Computed values

| Crystal | System | Theory | Interatomic Cl-Zn distance in the activated complex (bond made by the reaction) [Å] | Interatomic Si-F distance in the activated complex (bond made by the reaction) [Å] | Si-Cl separation at the saddle point (bond broken in the reaction) [Å] | F-Zn separation at the saddle point (bond broken in the reaction) [Å] | ν$_{imag}$ of the transition state (lower bound) [cm-1] |
|---|---|---|---|---|---|---|---|
| ZnF$_{2}$(110) with a single extra ZnF$_{2}$ formula unit | ligand transfer F* + SiCl2(CH3)2 → Cl* + SiFCl(CH3)2, which hands Cl to the added Zn atom (originally bonded to 5 F), 1.65 nm² supercell | r²SCAN+rVV10 | 2.36 | 2.21 | 2.20 | 2.04 | 88 |